{"compound": "tetragonal CoGa₂", "space_group": "P4/mmm, #123", "system": "isolated Ir impurity", "method": "DFT (r2SCAN)", "ΔH_sol(Ir) [eV]": -0.72, "enthalpy of dissolution per Ir atom at saturation [eV]": 0.53, "misfit volume of Ir [Å^3]": 9.2, "Ir–vacancy binding energy [eV]": 0.12}